DFT results

r2SCAN+rVV10 gives rhombohedral Be2Mg3Se2Te3 (#160) a hole effective mass m_h* harmonically averaged over directions of 0.487 m_0.